With r2SCAN+rVV10 on r2SCAN geometries, we obtain for (111) cleavage through a layer of substitutional Ti on Si sites in Si (space group #227) (1.95 Ti atoms/nm² (1 per 4 primitive surface cells), charge-neutral supercell, cleaved between atomic layers 2.36 Å apart) (remark: not checked against measurements) a change in unrelaxed cleavage energy per Ti atom with respect to the pristine crystal of -0.45 eV, a critical stress σ_c for rigid cleavage, estimated at the r²SCAN peak-stress opening of 21.0 GPa and a relative change in peak traction compared with the pure crystal, estimated at the r2SCAN peak opening of -7.5 %.